Computed values

[HSE] Mo3P in C2, #5: DOS within ~0.4 eV of E_F = 0.552 states/eV per atom
[LDA] ZrTiSe3Te in Pm, #6: DOS within ~0.4 eV of E_F = 0.375 states/eV per atom